Simulation summary

Compound & Case & Method & Transition-state Al–C bond length for the bond being broken [Å] & ν‡ (magnitude of the imaginary frequency, fixed slab) [1/cm] & Bader charge on the adsorbate in the transition state (net) [e] & Zero-point vibrational energy correction to the forward reaction barrier [eV] \\
\hline
reaction Al(CH3CH(CH2)CH3)2(acac)* → Al(CH3CH(CH2)CH3)(acac)* + CH3CH(CH2)CH3* on Al/Cu-terminated θ-CuAl2(101) & acac: acetylacetonate & rev-vdW-DF2 & 2.52 & 28 & -1.43 & -0.04 \\